Simulation summary

With DFT-PBEsol, we obtain for YCoAl2 (Cmcm) (compare: mixture) a volume in PBEsol of 17.18 Å³ per atom and a formation energy in PBEsol of -0.548 eV per atom.

With DFT-PBEsol, we obtain for epsilon-FeSi (compare: elements) a volume in PBEsol of 10.67 Å³ per atom, a formation energy in PBEsol of -0.625 eV per atom and a largest moment on an atom in PBEsol of 0.00 μB. As measured, FeSi (P213) has a formation enthalpy of -18.8 kcal/mol (293 K, aluminium solution calorimetry).